DFT results

- a-Ga$_2$O$_3$, Ga atom (bonded to 5 O; 3.79 Å from the defect) at an O vacancy holding one H (charge -1; as H on metal; the missing O was bonded to 3 Ga; nearest metals Ga at 1.6 Å, Ga at 1.9 Å, Ga at 2.4 Å, Ga at 3.2 Å and Ga at 3.5 Å): HSE06 on r²SCAN geometries (remark: such values missed their lab check; a learned potential made the glass; metals trap two of the electrons, and in HSE06 such forms are almost never as stable as charge +1) quadrupole interaction constant C_Q of the ⁷¹Ga nucleus 29.6 MHz
- InGaZnO$_4$ (amorphous, quench rate = 3 K/ps), O atom (neighbours Zn at 2.00 Å (which has 4 O), In at 2.24 Å (6 O), In at 2.25 Å (6 O), In at 2.26 Å (6 O); 2.58 Å from the defect) at interstitial H (charge 0; as H on metal; nearest metals Zn at 1.8 Å, Zn at 1.9 Å, In at 2.5 Å, Ga at 2.8 Å and Zn at 3.4 Å): r²SCAN (remark: a learned potential made the glass; the structure isn't a minimum in HSE06; this form is never the stable one in HSE06) s-like net spin within the atom's PAW radius 0.003 electrons, p contribution to the atom's net spin in its projector augmented-wave (PAW) sphere 0.082 electrons